{"compound": "polar orthorhombic (Pca21) ZrO2 with Mg on 3.12% of the cation sites and compensating vacancies on 1.56% of the O sites", "system": "clamped to the polar phase's (001) plane at +2% biaxial strain, in its own lowest orientation, one quasi-random Zr31MgO63 cell", "method": "PBEsol", "remark": "not checked against measurements", "computed Eg (counting any defect levels) [eV]": 3.62}
{"compound": "amorphous InGaZnO4 capped with amorphous SiO2", "system": "O atom (bonded to 1 H at 0.98 Å, 1 Zn at 2.09 Å and 2 In at 2.23 to 2.26 Å; bonded to the added H; 2.5 Å into the amorphous InGaZnO4 from the interface) at a Ga vacancy with added H (charge -2; 2.9 Å into the amorphous InGaZnO4 from the interface) in a stack", "method": "PBEsol ΔSCF on HSE06 geometries", "remark": "atoms' shifts narrowly missed their lab check; one small model of the interface; includes a wider rearrangement of the stack", "defect-induced shift in the O 1s binding energy of the same atom [eV]": 0.56, "initial-state part of the defect-induced O 1s BE shift (same atom, with vs. without the defect) [eV]": -0.09, "final-state contribution to the O 1s core-level shift relative to the same atom without the defect [eV]": 0.65}